crystal & functional & remark & reaction energy (each species adsorbed separately) [eV] \\
\hline
the reaction CHCHCHCHC* → CHCHCHC* + CH* on Ru/Si-terminated CsCl-type RuSi(110) & rev-vdW-DF2 & not checked against measurements; the surface itself rearranges & 0.71 \\